Computed values

According to DFT-r2SCAN, La₂CuPN in No. 11 has a 44 component of the elastic stiffness tensor in Voigt notation of 55.5 GPa, a 55 component of the elastic stiffness tensor in Voigt notation of 42.2 GPa, a 66 component of the elastic stiffness tensor in Voigt notation of 53.0 GPa, a 15 component of the elastic stiffness tensor in Voigt notation of 6.3 GPa, a 25 component of the elastic stiffness tensor in Voigt notation of -2.7 GPa and a 35 component of the elastic stiffness tensor in Voigt notation of 6.1 GPa.

At the DFT-r2SCAN level, Ti₂Ni₂RhIrGa₂ in No. 115 shows a 11 component of the elastic stiffness tensor in Voigt notation of 323 GPa, a 12 component of the elastic stiffness tensor in Voigt notation of 98.5 GPa, a 13 component of the elastic stiffness tensor in Voigt notation of 188 GPa, a 33 component of the elastic stiffness tensor in Voigt notation of 233 GPa, a 44 component of the elastic stiffness tensor in Voigt notation of 111 GPa and a 66 component of the elastic stiffness tensor in Voigt notation of 22.7 GPa.

At the DFT-r2SCAN level, LiLaCe₂N₄ in No. 63 shows a 11 component of the elastic stiffness tensor in Voigt notation of 274 GPa, a 12 component of the elastic stiffness tensor in Voigt notation of 75.6 GPa, a 13 component of the elastic stiffness tensor in Voigt notation of 86.9 GPa, a 22 component of the elastic stiffness tensor in Voigt notation of 228 GPa, a 23 component of the elastic stiffness tensor in Voigt notation of 88.6 GPa and a 33 component of the elastic stiffness tensor in Voigt notation of 203 GPa.

According to DFT-r2SCAN, SrNbVO₆ in No. 143 has a 15 component of the elastic stiffness tensor in Voigt notation of 20.8 GPa.

According to DFT-r2SCAN, Na₄SiO₄ in No. 2 has a 11 component of the elastic stiffness tensor in Voigt notation of 120 GPa, a 12 component of the elastic stiffness tensor in Voigt notation of 36.0 GPa, a 13 component of the elastic stiffness tensor in Voigt notation of 40.5 GPa, a 22 component of the elastic stiffness tensor in Voigt notation of 119 GPa, a 23 component of the elastic stiffness tensor in Voigt notation of 45.5 GPa and a 33 component of the elastic stiffness tensor in Voigt notation of 106 GPa.

According to DFT-r2SCAN, monoclinic Ag2Mo2O7 in P21/c has a 44 component of the elastic stiffness tensor in Voigt notation of 12.6 GPa, a 55 component of the elastic stiffness tensor in Voigt notation of 18.0 GPa, a 66 component of the elastic stiffness tensor in Voigt notation of 21.4 GPa, a 15 component of the elastic stiffness tensor in Voigt notation of -3.7 GPa, a 25 component of the elastic stiffness tensor in Voigt notation of -4.1 GPa and a 35 component of the elastic stiffness tensor in Voigt notation of -1.6 GPa.

At the r2SCAN+rVV10 level, Au2InAlTe4 in I-4 shows a 16 component of the elastic stiffness tensor in Voigt notation of -0.3 GPa.

According to DFT-r2SCAN, SrHgAs₂O₇ in No. 2 has a 45 component of the elastic stiffness tensor in Voigt notation of -0.2 GPa, a 46 component of the elastic stiffness tensor in Voigt notation of -1.9 GPa and a 56 component of the elastic stiffness tensor in Voigt notation of -1.7 GPa.

According to DFT-r2SCAN, Sr₂AgWO₆ in No. 12 has a 11 component of the elastic stiffness tensor in Voigt notation of 155 GPa, a 12 component of the elastic stiffness tensor in Voigt notation of 69.2 GPa, a 13 component of the elastic stiffness tensor in Voigt notation of 74.1 GPa, a 22 component of the elastic stiffness tensor in Voigt notation of 206 GPa, a 23 component of the elastic stiffness tensor in Voigt notation of 110 GPa and a 33 component of the elastic stiffness tensor in Voigt notation of 225 GPa.

At the r2SCAN+rVV10 level, Zr2GaTe in Cmcm shows a 44 component of the elastic stiffness tensor in Voigt notation of 38.6 GPa, a 55 component of the elastic stiffness tensor in Voigt notation of 116 GPa and a 66 component of the elastic stiffness tensor in Voigt notation of 39.4 GPa.

According to DFT-r2SCAN, DyAlGe in No. 63 has a 44 component of the elastic stiffness tensor in Voigt notation of 55.3 GPa, a 55 component of the elastic stiffness tensor in Voigt notation of 47.9 GPa and a 66 component of the elastic stiffness tensor in Voigt notation of 86.5 GPa.

At the DFT-r2SCAN level, Mg₃TaIr₄ in No. 123 shows a 11 component of the elastic stiffness tensor in Voigt notation of 358 GPa, a 12 component of the elastic stiffness tensor in Voigt notation of 97.1 GPa, a 13 component of the elastic stiffness tensor in Voigt notation of 134 GPa, a 33 component of the elastic stiffness tensor in Voigt notation of 290 GPa, a 44 component of the elastic stiffness tensor in Voigt notation of 114 GPa and a 66 component of the elastic stiffness tensor in Voigt notation of 90.4 GPa.

At the r2SCAN+U level, NiSc₂B₄O₁₀ in No. 14 shows a 44 component of the elastic stiffness tensor in Voigt notation of 147 GPa, a 55 component of the elastic stiffness tensor in Voigt notation of 134 GPa, a 66 component of the elastic stiffness tensor in Voigt notation of 106 GPa, a 15 component of the elastic stiffness tensor in Voigt notation of 0.0 GPa, a 25 component of the elastic stiffness tensor in Voigt notation of -5.0 GPa and a 35 component of the elastic stiffness tensor in Voigt notation of -10.6 GPa.

At the r2SCAN+U level, Cu₂Fe₅(PO₄)₆ in No. 2 shows a 11 component of the elastic stiffness tensor in Voigt notation of 297 GPa, a 12 component of the elastic stiffness tensor in Voigt notation of 89.7 GPa, a 13 component of the elastic stiffness tensor in Voigt notation of 69.4 GPa, a 22 component of the elastic stiffness tensor in Voigt notation of 204 GPa, a 23 component of the elastic stiffness tensor in Voigt notation of 72.2 GPa and a 33 component of the elastic stiffness tensor in Voigt notation of 165 GPa.

According to DFT-r2SCAN, NdC₆N₉ in No. 63 has a 11 component of the elastic stiffness tensor in Voigt notation of 146 GPa, a 12 component of the elastic stiffness tensor in Voigt notation of 32.1 GPa, a 13 component of the elastic stiffness tensor in Voigt notation of 38.3 GPa, a 22 component of the elastic stiffness tensor in Voigt notation of 39.5 GPa, a 23 component of the elastic stiffness tensor in Voigt notation of 9.7 GPa and a 33 component of the elastic stiffness tensor in Voigt notation of 36.3 GPa.

At the DFT-r2SCAN level, Ca₂MnCrN₄ in No. 59 (remark: elastically unstable) shows a 11 component of the elastic stiffness tensor in Voigt notation of 201 GPa, a 12 component of the elastic stiffness tensor in Voigt notation of 54.3 GPa, a 13 component of the elastic stiffness tensor in Voigt notation of 55.0 GPa, a 22 component of the elastic stiffness tensor in Voigt notation of 220 GPa, a 23 component of the elastic stiffness tensor in Voigt notation of 96.7 GPa and a 33 component of the elastic stiffness tensor in Voigt notation of 207 GPa.